Simulation summary

Calculations on the (11-20) surface of Hf4InC2As (P-6m2) (8.3 Å film) with r2SCAN yield a surface energy per unit area of 2.18 J m-2.
With SOGGA, we obtain for the (010) surface of YScGe2 (Pmc21) (slab thickness = 11.1 Å) (remark: doubtful: it includes the strain energy of another functional's geometry) a surface energy per unit area of 1.68 J m-2.